When Cd$_3$(SeO$_3$)$_2$(SeO$_4$) [P2$_1$, No. 4] is calculated with an independent-particle absorption spectrum (r2SCAN, shifted to HSE06's gap), the birefringence at a wavelength of 589 nm is 0.088, the refractive index at 589 nm is 1.90 and the calculated offset of the absorption edge above E$_g$ is 0.16 eV. When Br$_3$F [Cm, No. 8] is calculated with an independent-particle absorption spectrum (r2SCAN+rVV10, shifted to HSE06's gap), the birefringence at a wavelength of 589 nm is 1.205, the refractive index at 589 nm is 2.31 and the calculated offset of the absorption edge above E$_g$ is 0.12 eV. When Na$_2$PdTe$_2$ [Cmc2$_1$, No. 36] (gap: own, wavelength: 589, thickness: 500) is calculated with DFT (r2SCAN), the birefringence at a wavelength of 589 nm is 0.708. We ran an independent-particle absorption spectrum (r2SCAN+rVV10, shifted to HSE06's gap) on Na$_2$ZnS$_2$ [Ibam, No. 72] and found that its birefringence at a wavelength of 589 nm is 0.097, its refractive index at 589 nm is 2.12 and its calculated offset of the absorption edge above E$_g$ is 0.04 eV. When Ca$_4$Hg$_3$Zn$_4$F$_{18}$ [P-1, No. 2] is calculated with an independent-particle absorption spectrum (r2SCAN, shifted to HSE06's gap), the birefringence at a wavelength of 589 nm is 0.418, the refractive index at 589 nm is 1.83 and the calculated offset of the absorption edge above E$_g$ is 0.30 eV. When SrAuTeF [P4/nmm, No. 129] is calculated with an independent-particle absorption spectrum (r2SCAN+rVV10, shifted to HSE06's gap), the birefringence at a wavelength of 589 nm is 0.117, the refractive index at 589 nm is 3.07 and the calculated offset of the absorption edge above E$_g$ is 0.04 eV. We ran an independent-particle absorption spectrum (r2SCAN, shifted to HSE06's gap) on Na3Hg6Sn4F23 [P1] and found that its birefringence at a wavelength of 589 nm is 0.627, its refractive index at 589 nm is 1.88 and its calculated offset of the absorption edge above E$_g$ is 0.19 eV. When BaTeI [P2$_1$/c, No. 14] is calculated with an independent-particle absorption spectrum (r2SCAN+rVV10, shifted to HSE06's gap), the birefringence at a wavelength of 589 nm is 0.317, the refractive index at 589 nm is 2.46 and the calculated offset of the absorption edge above E$_g$ is 0.45 eV.